Computed values

1. Cu2 Pd6 Zn1 (#69): r²SCAN atomic volume 14 Å³/atom
2. P1 Re3 (#82): r²SCAN atomic volume 14 Å³/atom
3. Ca1 Na1 Sn1 Tl1 (#216): PET-OMat-S (machine-learned potential) atomic volume 29 Å³/atom
4. Cl2 O1 (#141), at p = 1 GPa: PET-OMAD-S+D3(BJ) (machine-learned potential) atomic volume 18 Å³/atom
5. Nb2AlC MAX phase (P63/mmc): PET-OMat-S (machine-learned potential) atomic volume 15 Å³/atom
6. Co3CuNi4 (Cm), +1.5% biaxial strain in the (001) plane: r²SCAN atomic volume 11 Å³/atom
7. Al5 As4 Bi1 (#82): GFN1-xTB (tight binding) atomic volume 24 Å³/atom
8. TiIr2Al5 (I4/mmm): vdW-DF-cx atomic volume 15 Å³/atom